First-principles data

- VSrHTeO6 [P2_1/c]: DFT-r2SCAN square root of the per-axis mean-square displacement (MSD) of Sr at 0 K 0.042 Å, square root of the per-axis mean-square displacement (MSD) of V at 0 K 0.040 Å, square root of the per-axis mean-square displacement (MSD) of H at 0 K 0.131 Å, square root of the per-axis mean-square displacement (MSD) of Te at 0 K 0.037 Å, square root of the per-axis mean-square displacement (MSD) of O at 0 K 0.065 Å
- LiAsF6 [R-3]: DFT-r2SCAN square root of the per-axis mean-square displacement (MSD) of Li at 0 K 0.094 Å, square root of the per-axis mean-square displacement (MSD) of As at 0 K 0.039 Å, square root of the per-axis mean-square displacement (MSD) of F at 0 K 0.065 Å
- Ag3YTe3 [R-3]: r²SCAN+rVV10 square root of the per-axis mean-square displacement (MSD) of Ag at 0 K 0.053 Å, square root of the per-axis mean-square displacement (MSD) of Y at 0 K 0.046 Å, square root of the per-axis mean-square displacement (MSD) of Te at 0 K 0.041 Å
- La2SiO4CN2 [P2_1/c]: DFT-r2SCAN square root of the per-axis mean-square displacement (MSD) of La at 0 K 0.034 Å, square root of the per-axis mean-square displacement (MSD) of Si at 0 K 0.041 Å, square root of the per-axis mean-square displacement (MSD) of C at 0 K 0.057 Å, square root of the per-axis mean-square displacement (MSD) of O at 0 K 0.060 Å, square root of the per-axis mean-square displacement (MSD) of N at 0 K 0.063 Å